At the PBEsol level, the band of the rock of CH3 bonded to N (the highest in wavenumber of 4 such; one mode per cell) at the reacting site before the step NMe2* → NMe* + CH3* (earlier: NMe2 is adsorbed alone) on bare Mo(110) (1.1 nm² cell) (remark: not checked against measurements) shows a surface-normal component of the infrared intensity per cell of 5.9 km/mol. According to PBEsol, the band of the rock of CH3 bonded to C (mixed with the rock of CH3 bonded to N; the higher in wavenumber of 2 such; 2 modes per cell) at the reacting site before the step N-Hf(NH2)(NEtMe)2* + NH3 → N-Hf(NH2)2(NEtMe)* + HNEtMe (earlier: Hf(NEtMe)4 binds at N-H and loses NEtMe as HNEtMe, then NH3 replaces the grafted group's NEtMe with NH2, releasing HNEtMe) on β-Si3N4(0001) with 6.0 NH2 and 6.0 NH per nm² (1.5 nm² cell) (remark: not checked against measurements; rough, from few k-points) has an IR band intensity per simulation cell (sum over both field directions parallel to the surface) of 14 km/mol. According to rev-vdW-DF2, the band of the O-H stretch of weakly hydrogen-bonded OH bonded to Si (the higher in wavenumber of 2 such; 2 modes per cell) at the reacting site before the step O-SiMe3* + Al2Me6 → O-Al2Me5* + SiMe4 (earlier: SiMe3(NMe2) binds at O-H and loses NMe2 as HNMe2) on Q³ α-cristobalite SiO2(101) surface (4.9 SiOH nm⁻²) (simulation cell of 1.6 nm²) (remark: not checked against measurements) has a surface-normal component of the infrared intensity per cell of 0.9 km/mol. At the r2SCAN+rVV10 level, the band of the Ge-H stretch of GeH3 bonded to Si (4 modes per cell) at the reacting site after the step Ge2H6(g) → GeH3* + GeH3* (at two top atoms that face each other across a trough (bare Si and bare Si)) on otherwise H-terminated Si(110) (simulation cell of 1.3 nm²) (remark: not checked against measurements; the product may have lower forms) shows a surface-normal component of the infrared intensity per cell of 60 km/mol. According to PBEsol, the band of the bend of OH bonded to two Al (the highest in wavenumber of 3 such; one mode per cell) at the reacting site after the step O-H* + O-Hf(OH)3* → (O)2Hf(OH)2* + H2O (earlier: HfCl4 binds at O-H and loses Cl as HCl, then H2O replaces the grafted group's Cl with OH, releasing HCl (three times)) on hydroxylated α-Al2O3(0001) surface with 15.3 bridging OH groups per nm² (simulation cell of 1.4 nm²) (remark: not checked against measurements; the product may have lower forms; rough, from few k-points) has an IR band intensity per simulation cell (sum over both field directions parallel to the surface) of 71 km/mol. According to r2SCAN+rVV10, the band of the Ru-O stretch of O bonded to C and Ru (2 modes per cell) at the reacting site before the step W(CO)5* → W(CO)4* + CO* (earlier: W(CO)6 dissociates at its bond to CO) on bare Ru(0001) (1.0 nm² cell) (remark: not checked against measurements) has a surface-normal component of the infrared intensity per cell of 1.1 km/mol. At the rev-vdW-DF2 level, the band of the skeletal bend at CH bonded to two C and Rh (mixed with the antisymmetric Rh-C stretch of CH bonded to two C and Rh; Rh-C stretch of CH bonded to two C and Rh; the 3rd highest in wavenumber of 3 such; one mode per cell) at the reacting site before the step C5H5* + H* → CpH (earlier: CpH dissociates at a bond to H) on bare Rh(111) surface (simulation cell of 1.0 nm²) (remark: not checked against measurements) shows a surface-normal component of the infrared intensity per cell of 0.0 km/mol. According to r2SCAN+rVV10, the band of the bend of OH bonded to Ga and In (the 2nd highest in wavenumber of 3 such; one mode per cell) at the reacting site after the step O-H* + O-SiH2(NEt2)* → (O)2SiH2* + HNEt2 (earlier: SiH2(NEt2)2 binds at O-H and loses NEt2 as HNEt2) on amorphous InGaZnO4 with 6.9 OH per nm² (1.2 nm² cell) (remark: not checked against measurements; one small patch, and a learned potential made the glass; the product may have lower forms) has a surface-normal component of the infrared intensity per cell of 42 km/mol. According to PBEsol, the band of the Si-S stretch of S bonded to Ge and Si (one mode per cell) at the reacting site after the step S-H* + SiMe3(NMe2) → S-SiMe3* + HNMe2 on (2×1)-reconstructed Ge(100) surface with each dimer capped by one SH and one H and all SH on the same side of the row (simulation cell of 1.3 nm²) (remark: not checked against measurements; the product may have lower forms; rough, from few k-points) has an IR band intensity per simulation cell (sum over both field directions parallel to the surface) of 13 km/mol. According to rev-vdW-DF2, the band of the Hf-Cl stretch of Cl bonded to Hf (mixed with the antisymmetric Hf-O stretch of OH bonded to two Hf; one mode per cell) at the reacting site after the step O-H* + HfCl4 → O-HfCl3* + HCl on amorphous HfO2 with 6.7 OH per nm² (1.2 nm² cell) (remark: not checked against measurements; one small patch, and a learned potential made the glass; the product may have lower forms; less sure, as it couples to atoms that were held) has a surface-normal component of the infrared intensity per cell of 22 km/mol. At the rev-vdW-DF2 level, the band of the rock of NH2 bonded to Hf (mixed with the antisymmetric Hf-N stretch of NH2 bonded to Hf; the higher in wavenumber of 2 such; one mode per cell) at the reacting site before the step N-H* + N-Hf(NH2)3* → (N)2Hf(NH2)2* + NH3 (earlier: HfCl4 binds at N-H and loses Cl as HCl, then NH3 replaces the grafted group's Cl with NH2, releasing HCl (three times)) on NH2/H-terminated AlN(10-10) (one NH2 on each surface Al, one H on each surface N) (simulation cell of 0.9 nm²) (remark: not checked against measurements) shows a surface-normal component of the infrared intensity per cell of 5.1 km/mol. According to PBEsol, the band of the wag of SH2 bonded to Zn (mixed with the rock of SH2 bonded to Zn; the higher in wavenumber of 2 such; one mode per cell) at the reacting site before the step S-H* + HfCl4 → S-HfCl3* + HCl on ZB ZnS(110) at a coverage of 1 H2S per top-layer Zn (2/3 as H2S*, 1/3 as SH* + H*) (simulation cell of 1.2 nm²) (remark: not checked against measurements) has a surface-normal component of the infrared intensity per cell of 0.0 km/mol. At the r2SCAN+rVV10 level, the band of the symmetric Zn-F stretch of F bonded to two Zn (4 modes per cell) on fluorinated wurtzite ZnO(10-10), with 11.9 F per nm² (1.3 nm² cell) (remark: not checked against measurements) shows a surface-normal component of the infrared intensity per cell of 190 km/mol. According to r2SCAN+rVV10, the band of the antisymmetric deformation of CH3 bonded to Si (2 modes per cell) at the reacting site after the step SiH3CH3(g) → SiH2CH3* + H* (at the two atoms of one dimer (bare Si and bare Si)) on clean Si0.25Ge0.75(001)-2×1 (2.5 nm² cell) (remark: not checked against measurements; the product may have lower forms) has a surface-normal component of the infrared intensity per cell of 4.3 km/mol. According to PBEsol, the band of the umbrella of CH3 bonded to C (3 modes per cell) at the reacting site after the step Si-H* + Hf(NEtMe)4 → Si-Hf(NEtMe)3* + HNEtMe on H-terminated Si0.5Ge0.5(100)-(2×1) (one H per dimer atom) (simulation cell of 1.2 nm²) (remark: not checked against measurements; one random arrangement of the alloy; the product may have lower forms; rough, from few k-points) has an IR band intensity per simulation cell (sum over both field directions parallel to the surface) of 93 km/mol. According to PBEsol, the band of the bend of OH bonded to three La (the lower in wavenumber of 2 such; 5 modes per cell) at the reacting site after the step O-H* + MoO2Cl2 → O-MoO2Cl* + HCl on hydroxylated hexagonal La2O3(0001) with 10.0 × 10¹⁴ OH per cm² (simulation cell of 1.2 nm²) (remark: not checked against measurements; one of several forms of this termination; the product may have lower forms) has a surface-normal component of the infrared intensity per cell of 5.2 km/mol.